Computed values

When cubic CsPbBr<sub>3</sub> is calculated with DFT (PBEsol) (remark: without LO-TO splitting), the highest Γ-point phonon frequency is 94 cm⁻¹.